Mo₂Fe (space group P-3m1, #164), P-3m1 chemical order, 50% hetero-pairs; PET-OMat-S (machine-learned potential); relative energy taking the P-3m1 atomic ordering with 67% unlike-species pairs as zero: -3.540 meV per atom